Computed values

According to PBEsol, TaSi2 (001) [I4/mmm, No. 139] (slab thickness = 16.3 Å) has a surface energy per unit area of 2.12 J/m².